When nitrogen incorporated on the oxygen sublattice next to sulfur incorporated on the oxygen sublattice (N_O–S_O) in m-hafnium dioxide (minimum-energy configuration at every charge state) is calculated with HSE (remark: not checked against measurements), the change in formation energy at a hydrostatic volume change of -1.5% (charge +1, Fermi level at the valence band top) is 129 meV, the change in formation energy at a hydrostatic volume change of +1.5% (charge +1, Fermi level at the valence band top) is -144 meV, the change in formation energy at -2% biaxial strain in the (001) plane (charge +1, Fermi level at the valence band top) is 479 meV, the change in formation energy at +2% biaxial strain in the (001) plane (charge +1, Fermi level at the valence band top) is -484 meV, the change in formation energy at -1% strain under uniaxial stress along [100] (charge +1, Fermi level at the valence band top) is 31 meV and the change in formation energy at +1% strain under uniaxial stress along [100] (charge +1, Fermi level at the valence band top) is -34 meV. When O loss from HCHO* to give CH2* and O* on the Si-terminated (210) facet of HfSi (axis convention b < c < a) is calculated with rev-vdW-DF2 (remark: not checked against measurements), the reaction energy (each species adsorbed separately) is -1.64 eV.